Calculated properties

formula  system  method  remark  result
a 2-atom Pt cluster on TiN(111), with a full layer of F in the places of the next N  lowest form found, including any reaction with the surface  RPBE  the same calculation in r2SCAN+rVV10 missed its lab check; may include a change of the surface itself; it reacts with the surface, and a lower structure may well be missing; an idealized termination  per-atom dissociation energy of the supported cluster into isolated adatoms 1.55 eV; energy per atom relative to the bulk metal 0.87 eV; E_b = (E_slab + n E_atom − E_cluster/slab)/n 3.95 eV
a 5-atom Al cluster on Si(111), with one CH3 on each top Si atom  lowest form found, unreacted with the surface  DFT (PBEsol)  the same calculation in r2SCAN+rVV10 missed its lab check  per-atom dissociation energy of the supported cluster into isolated adatoms 1.75 eV; energy cost of splitting off one atom as an isolated adatom 2.59 eV; energy per atom relative to the bulk metal 1.80 eV; E_b = (E_slab + n E_atom − E_cluster/slab)/n 2.01 eV; fragmentation energy into adsorbed clusters of 3 and 2 atoms 3.34 eV